First-principles data

LDA on r2SCAN+rVV10 geometries gives V_O at the 180° (010) DW in polar o-phase HfO$_2$ (Pca2_1) (with the tetragonal pattern kept and the polar layers in register, at -1% biaxial strain across the polar axis, charge 0, defect at (0.25, 0.75, 0.25) of the non-polar parent's cell, 3-fold O site, one defect per 53 Å² of wall, wall moving with oxygen staying in its cation tetrahedron) (remark: not checked against measurements) a highest overall climb for the wall to pass the defect (easier direction) of 0.187 eV and a highest overall climb for the wall to pass the defect (harder direction) of 0.188 eV.